At the HSEsol level, the intermetallic SrAg5In(100) surface (space group I-4m2) (7.2 Å film) shows a calculated band gap of 0.00 eV.